With DFT-r2SCAN, we obtain for Cu₃Sb in I4/mmm (on the lattice of Ni3Sb) a bulk resistivity at room temperature of 7 μΩ·cm.

Calculations on IrTeCl in P3m1 with r²SCAN+D3(BJ) (remark: without LO-TO splitting) yield a highest phonon wavenumber at q = 0 (without LO–TO splitting) of 240 1/cm.

With DFT-PBEsol, we obtain for Sr₂Au₄ZnAgAl₄ in C2/m (at 2 GPa) a lowest zone-centre optic mode frequency (negative when imaginary) of 43.54 1/cm.

Calculations on Hf₂CuH₂ in I4/mmm (on the lattice of Hf2PdH2) with DFT-r2SCAN yield a calculated VBM–CBM gap of 0.0 eV.

Calculations on SnPbGe₃Si₃ in Pm (-0.8% biaxial strain in the (001) plane) with GFN1-xTB (tight binding) yield an energy relative to the unstrained structure of 0.994 meV per atom and an average in-plane stress (tensile positive) of -0.741 GPa.

With DFT-PBEsol, we obtain for SnPbSi₂O₈ in Cmm2 a lowest zone-centre optic mode frequency (negative when imaginary) of 100.1 1/cm.

Calculations on CsZn₂GaSe₄ in I222 with DFT (LDA) yield a lowest zone-centre optic mode frequency (negative when imaginary) of -55.01 1/cm.

With DFT-r2SCAN, we obtain for Cu₂MgGeS₂Te₂ in Fmm2 a calculated VBM–CBM gap of 0.5 eV.